Computed values

crystal & case & theory & H-O distance at the transition state (a bond that the reaction forms) [Å] & Zr-O distance at the transition state (a bond that the reaction forms) [Å] & O-H distance at the transition state (a bond that the reaction breaks) [Å] & Zr-O distance at the transition state (a bond that the reaction breaks) [Å] & lower bound on the transition state's imaginary frequency [cm-1] \\
\hline
α-cristobalite SiO₂(101) slab with 4.9 single Si–OH groups per square nanometer of surface & reaction O-Zr(MeCp)2(OMe)* + H2O → O-Zr(MeCp)2(OH)* + MeOH (co-reactant's ligand exchange; following O-H* + Zr(MeCp)2Me(OMe) → O-Zr(MeCp)2(OMe)* + CH4; the grafted Zr is bonded to one O of the surface), slab area 1.63 nm² per cell & r2SCAN+rVV10 & 1.22 & 2.29 & 1.18 & 2.35 & 301 \\